Simulation summary

* ReLi2Na3O6 [C2/m]: DFT (r2SCAN) shortest Re–O bond length 1.88 Å, shortest Li–O bond length 2.14 Å, shortest Na–O bond length 2.27 Å
* GaFeLiF6 [P42nm]: r2SCAN+U Fe 3d orbital occupancy per atom 6.1, occupied Fe 3d band centre relative to the VBM -3.22 eV, Ga 4s orbital occupancy per atom 0.4, occupied Ga 4s band centre relative to the VBM -8.61 eV, Ga 4p orbital occupancy per atom 0.5, occupied Ga 4p band centre relative to the VBM -6.65 eV
* ZnIr2MgSc4 [R-3m]: DFT (r2SCAN) abs. cross section per particle volume (small sphere in water, 400–700 nm) 15 μm²/μm³, abs. cross section per particle volume (small sphere in water, 700–1350 nm) 8.9 μm²/μm³
* In3K2CsCl6 [C2/m]: r2SCAN+rVV10 shortest In–Cl bond length 2.75 Å, shortest K–Cl bond length 2.98 Å, shortest Cs–Cl bond length 3.33 Å
* NiPS3 [C2/m]: r2SCAN+rVV10 hole density-of-states effective mass 3.6 m_0, valence band effective density of states N_v at 300 K 1.7e+20 cm⁻³, E(VB) − E(VB−1) in the spin channel of the valence-band maximum 0.00 eV
* Hg3NpSe2Cl6 [C2/m]: r2SCAN+U average Hg Bader charge 0.59 e, average Np Bader charge 2.35 e, average Se Bader charge -0.15 e, average Cl Bader charge -0.64 e
* PuSe2Cl4 [P-1]: r2SCAN+rVV10 nearest-neighbour Se–Se distance 2.36 Å, shortest Pu–Cl bond length 2.56 Å
* InZn2Mg8 [Immm]: DFT (r2SCAN) optical dielectric constant (real part, 633 nm) -32, ε″(633 nm) 27